Computed values

- ZnPd2Mn (space group Pmmm, #47): r²SCAN average Bader volume of Mn 11.1 Å3, average Bader volume of Pd 17.4 Å3, average Bader volume of Zn 11.6 Å3
- C14H18HgI2N2 (space group P-1, #2): r2SCAN+rVV10 average Bader volume of N 14.1 Å3, average Bader volume of H 7.0 Å3, average Bader volume of Hg 26.5 Å3, average Bader volume of C 10.1 Å3, average Bader volume of I 50.3 Å3
- ZnIrCaSr (space group R3m, #160): r2SCAN+rVV10 average Bader volume of Sr 29.2 Å3, average Bader volume of Ca 29.2 Å3, average Bader volume of Ir 40.2 Å3, average Bader volume of Zn 20.5 Å3
- SnMn (space group P6/mmm, #191): r²SCAN average Bader volume of Mn 13.7 Å3, average Bader volume of Sn 26.5 Å3
- PtNi3O6 (space group P2_1/c, #14): r2SCAN+U average Bader volume of Ni 8.5 Å3, average Bader volume of Pt 11.7 Å3, average Bader volume of O 10.3 Å3
- ZnRhSc2 (space group Fm-3m, #225): r²SCAN average Bader volume of Sc 11.0 Å3, average Bader volume of Rh 27.4 Å3, average Bader volume of Zn 20.3 Å3
- Pd3IrMg4 (space group P4/mmm, #123): r²SCAN average Bader volume of Mg 5.3 Å3, average Bader volume of Ir 26.7 Å3, average Bader volume of Pd 25.1 Å3
- Ga2AgMg4 (space group Cmmm, #65): r²SCAN average Bader volume of Mg 7.8 Å3, average Bader volume of Ag 35.6 Å3, average Bader volume of Ga 36.6 Å3
- Zr5Si3 (space group I4/mcm): r²SCAN average Bader volume of Zr 16.7 Å3, average Bader volume of Si 23.2 Å3
- ZnPd5 (space group Cmmm, #65): r²SCAN average Bader volume of Pd 15.3 Å3, average Bader volume of Zn 11.0 Å3
- Rh5Y3Si2 (space group P4/mbm, #127): r²SCAN average Bader volume of Y 14.5 Å3, average Bader volume of Rh 21.7 Å3, average Bader volume of Si 11.2 Å3
- Al6HfSc (space group P4/mmm, #123): r²SCAN average Bader volume of Sc 11.5 Å3, average Bader volume of Hf 17.1 Å3, average Bader volume of Al 17.8 Å3